formula; space group; case; method; remark; result
PbCdSn2Se4; C2/m, monoclinic; (010) biaxial strain, ε = -1.5%; HSE06; -; "largest Pb–ligand distance in the first coordination shell 3.051 Å; strain along the (010) plane normal 1.279 %"
CaPb2SnTe4; P2/m; +1.2% uniaxial strain along [001]; HSE06; -; "largest Pb–ligand distance in the first coordination shell 3.279 Å; mean transverse strain ε_trans -0.366 %"
Pb2Cd2S3Te; Pm, monoclinic; uniaxial strain ∥ [010]: +3%; r²SCAN; -; "largest Pb–ligand distance in the first coordination shell 3.110 Å; mean transverse strain ε_trans -0.932 %"
Pb3Sn3SeS5; Cm, monoclinic; (100) biaxial strain, ε = +0.75%; HSE06; -; "largest Pb–ligand distance in the first coordination shell 2.792 Å; strain along the (100) plane normal -0.472 %"
lead(II) oxide (PbO); Imm2, orthorhombic; +1.6% equibiaxial strain in (001), other strain components zero; r²SCAN; doubtful: two programs disagree under PBEsol; largest Pb–ligand distance in the first coordination shell 2.764 Å
Pb4STe3; C2/m, monoclinic; uniaxial strain ∥ [010]: +0.75%; r²SCAN; -; "largest Pb–ligand distance in the first coordination shell 3.271 Å; mean transverse strain ε_trans -0.236 %"
SnPb2O4; P1, triclinic; -; r²SCAN+rVV10; -; largest Pb–ligand distance in the first coordination shell 2.255 Å
lead dioxide (PbO2); Pnnm, orthorhombic; -; PBEsol; -; largest Pb–ligand distance in the first coordination shell 2.181 Å
Co2Sn3Pb; Fmm2, orthorhombic; -; r²SCAN; -; largest Pb–ligand distance in the first coordination shell 3.457 Å
Pb3CdSSe3; Imm2, orthorhombic; (001) biaxial strain, ε = -1%; r²SCAN+rVV10; -; "largest Pb–ligand distance in the first coordination shell 3.013 Å; strain along the (001) plane normal 0.560 %"
Pb2SnS3; Immm; -; HSE06; -; largest Pb–ligand distance in the first coordination shell 2.999 Å
PbSn2ZnS4; Cm; -1.5% biaxial strain in the (100) plane; r²SCAN; -; "largest Pb–ligand distance in the first coordination shell 3.304 Å; strain along the (100) plane normal 1.696 %"
Pb2Ti3O8; C2/m, monoclinic; (010) biaxial strain, ε = +1%; r²SCAN; -; "largest Pb–ligand distance in the first coordination shell 2.349 Å; strain along the (010) plane normal -0.546 %"
CaPtPb2O6; Cmmm, orthorhombic; 5 GPa; r²SCAN; -; "largest Pb–ligand distance in the first coordination shell 2.211 Å; volumetric strain -3.461 %"
lead metaniobate (PbNb2O6); C2/m, monoclinic; (001) biaxial strain, ε = -1.5%; HSE06; -; "largest Pb–ligand distance in the first coordination shell 2.545 Å; strain along the (001) plane normal 1.443 %"
lead sesquioxide (Pb2O3); P2_1/c, monoclinic; uniaxial strain ∥ [100]: +2%; r²SCAN; -; "largest Pb–ligand distance in the first coordination shell 3.088 Å; mean transverse strain ε_trans -0.520 %"
orthorhombic CsPbBr3; Pnma; +1.2% uniaxial strain along [100]; r²SCAN; -; "largest Pb–ligand distance in the first coordination shell 3.240 Å; mean transverse strain ε_trans -0.384 %"
CaPbHf2O6; Imm2; +2% biaxial strain in the (100) plane; r²SCAN; -; "largest Pb–ligand distance in the first coordination shell 2.623 Å; strain along the (100) plane normal -1.426 %"
Sr2SnPbSi; Pm, monoclinic; (010) biaxial strain, ε = -2.4%; r²SCAN; -; "largest Pb–ligand distance in the first coordination shell 2.659 Å; strain along the (010) plane normal 1.047 %"